First-principles data

| crystal | system | theory | remark | result |
|---|---|---|---|---|
| gaseous Hf(OMe)4(OH2) | name: aquatetramethoxohafnium | r2SCAN-D4//ωB97X-D3(BJ) | not checked against measurements | vertical ionization potential 8.46 eV; adiabatic ionization energy (AIE) 8.13 eV |
| gaseous TiH | name: titanium monohydride | B2GP-PLYP-D3(BJ)//ωB97X-D3(BJ) | not checked against measurements | vertical ionization potential 6.53 eV; adiabatic ionization energy (AIE) 6.52 eV; VEA 0.60 eV; adiabatic electron affinity 0.63 eV; vertical detachment energy (VDE) of the anion 0.67 eV |
| gaseous RuH2(PF3)4 | name: dihydridotetrakis(trifluorophosphine)ruthenium | ωB97M-V//ωB97X-D3(BJ) | not checked against measurements | vertical ionization potential 10.36 eV; adiabatic ionization energy (AIE) 9.02 eV; adiabatic electron affinity 0.65 eV; vertical detachment energy (VDE) of the anion 3.50 eV |
| gaseous SnMe3(OCH2CF3) | name: trimethyl(2,2,2-trifluoroethoxo)tin | ωB97M-V//ωB97X-D3(BJ) | not checked against measurements | vertical ionization potential 9.64 eV; adiabatic ionization energy (AIE) 8.87 eV |
| gaseous SiCl2Br | name: bromodichlorosilyl radical | ωB97M-V//ωB97X-D3(BJ) | not checked against measurements | vertical ionization potential 8.88 eV; VEA 2.05 eV; adiabatic electron affinity 3.09 eV; vertical detachment energy (VDE) of the anion 3.83 eV |
| gaseous BMe2(CH2tBu) | name: dimethyl(neopentyl)borane | B2GP-PLYP-D3(BJ)//ωB97X-D3(BJ) | - | vertical ionization potential 9.98 eV; adiabatic ionization energy (AIE) 9.03 eV |
| gaseous SiHBr | name: bromosilylene | ωB97M-V//ωB97X-D3(BJ) | - | vertical ionization potential 9.32 eV; adiabatic ionization energy (AIE) 9.01 eV |
| gaseous IrCp(NMe3) | name: (cyclopentadienyl)(trimethylamine)iridium | ωB97M-V//ωB97X-D3(BJ) | not checked against measurements | vertical ionization potential 5.60 eV; adiabatic ionization potential with rearrangement of the cation 5.28 eV; adiabatic EA with rearrangement of the anion 0.10 eV; anion VDE (rearranged anion structure) 0.67 eV |
| gaseous ZrHF | name: fluorohydridozirconium | ωB97M-V//ωB97X-D3(BJ) | not checked against measurements | vertical ionization potential 7.04 eV; adiabatic ionization energy (AIE) 6.94 eV; VEA 0.78 eV; adiabatic electron affinity 0.84 eV; vertical detachment energy (VDE) of the anion 0.86 eV |
| gaseous TiMeCl2 | name: dichloro(methyl)titanium | r2SCAN-D4//ωB97X-D3(BJ) | not checked against measurements | vertical ionization potential 8.34 eV; adiabatic ionization energy (AIE) 7.99 eV; VEA 1.04 eV; adiabatic electron affinity 1.38 eV; vertical detachment energy (VDE) of the anion 1.80 eV |
| gaseous Y(OH) | name: hydroxoyttrium | CCSD(T)//ωB97X-D3(BJ) | not checked against measurements | vertical ionization potential 6.27 eV; adiabatic ionization energy (AIE) 6.24 eV |
| gaseous LaH | name: lanthanum monohydride | CCSD(T)//ωB97X-D3(BJ) | not checked against measurements; not a one-electron transition, so may not be a spectrum's first strong band | vertical ionization potential 5.62 eV |